Within r2SCAN+rVV10, a Cl atom (in Cl3W; bonded to W, and to 2 W of the surface) of reacted WCl5 (split into Cl3W (on W) and 2 × Cl (on W)) on clean W(110) (adsorption density 0.88 nm⁻²) (remark: other products may be lower) is found to have an interatomic distance between bonded Cl and W atoms of 2.55 angstrom, a shortest Cl–W bond length to the surface of 2.53 angstrom, a Cl-W bond length to surface (max) of 2.62 angstrom and a Δz above the uppermost heavy atom of the adsorbate-free surface of 2.1 angstrom.